Crystal  Symmetry  System  Functional  Remark  Result
Mo  Im3̄m, No. 229  Ru randomly substituted for Mo, 12.0 per 100 lattice sites  r²SCAN on PBEsol geometries  -  rough proportion of the projected density of states (PDOS) at the Fermi energy due to molybdenum 79 %; rough proportion of the projected density of states (PDOS) at the Fermi energy due to ruthenium 21 %
Rh  Fm3̄m, No. 225  F randomly substituted for Rh, 5.8 per 100 lattice sites  r²SCAN on PBEsol geometries  many defects may have changed form on relaxing  rough proportion of the projected density of states (PDOS) at the Fermi energy due to rhodium 99 %; rough proportion of the projected density of states (PDOS) at the Fermi energy due to fluorine 1 %